| compound | system | theory | remark | initial-state N 1s binding-energy shift from the perfect crystal (one atom 3.4 Å from the defect's centre, the lower in value of 2 sorts there) [eV] | initial-state N 1s binding-energy shift from the perfect crystal (one atom 3.4 Å from the defect's centre, the higher in value of 2 sorts there) [eV] | initial-state N 1s binding-energy shift from the perfect crystal (one atom 3.5 Å from the defect's centre) [eV] | initial-state N 1s binding-energy shift from the perfect crystal (one atom 4.3 Å from the defect's centre) [eV] |
|---|---|---|---|---|---|---|---|
| β-Si<sub>3</sub>N<sub>4</sub> | C<sub>i</sub>, -2 charge state, on the nitrogen site with 3 silicon neighbors between 1.73 and 1.74 Å | DFT-r2SCAN | such values missed their lab check | -1.29 | -0.76 | -0.71 | -1.46 |